First-principles data

nickel segregated at the Rh(111)∥Ti(0001) coincidence interface, one solute atom per 1.00 nm², matched at 16:13 surface cells, rotated by 13.9°, Ti strained by 1.6% and 1.6% | RPBE (remark: the same calculation in r2SCAN missed its lab check; an idealized interface, with no sites tried inside the Ti; a lower structure may exist; the conductor would break within itself first) | Rice-Wang change in the work of separation per solute atom (negative if embrittling) (solute on the Rh fracture surface) 0.06 eV
a single Zr adatom on Os(0001) | PBEsol (remark: the same calculation in r2SCAN+rVV10 missed its lab check on barriers) | hopping diffusion barrier in the easiest direction 0.416 eV
amorphous indium-gallium oxide (1:5 In:Ga), Ga atom (neighbours O at 1.85, 1.85 and 1.85 Å; H at 1.59 Å; nearest metal Ga at 2.96 Å; 1.59 Å from the defect) at interstitial H (charge -1; as H on metal; nearest metals Ga at 1.6 Å, In at 2.3 Å, Ga at 3.0 Å, In at 3.1 Å and Ga at 3.2 Å) | r2SCAN (remark: not checked against measurements; a learned potential made the glass; usually not the lowest form at this charge; without the cell's charged background, about 0.2 eV higher per unit of positive charge; with the core hole its sign may differ) | initial-state Ga 1s binding-energy shift (relative to its element's mean in the defect-free film) -0.07 eV | initial-state Ga 1s binding-energy shift (relative to the same atom without the defect) -0.37 eV
Si2H6 on NbSi2(10-12) with Si termination and an Cl precoverage of 9.1 per nm², 1.53 nm² cell | optB88-vdW//rev-vdW-DF2 (remark: the same calculation in rev-vdW-DF2 missed its lab check on clean surfaces; the surface itself rearranges; the layer rearranges into a lower form than its reference; an adsorbed state may be short-lived; it may split as it lands; the layer has a lower arrangement that the search missed; the search may have missed a lower arrangement of the layer; may include a further rebuilding of the surface) | adsorption energy (negative if bound) -0.44 eV